formula, space group, method, surface energy [J/m2]
ZnLuKSe3 (011) surface, Cmcm, r2SCAN, 0.41